Computed values

MoCr4GaSi2 (I4/mcm) / r2SCAN meta-GGA / E_f: -0.1 eV atom⁻¹
Rb3Bi2Br9 (C2) / r2SCAN+rVV10 / E_f: -1.3 eV atom⁻¹
AlInSrSe₄ (No. 40) / r2SCAN+rVV10 / total magnetic moment per atom: 0.0 μB per atom
SrEu3O4 (Pm-3m) / r2SCAN meta-GGA / cell volume per atom: 16 A^3/atom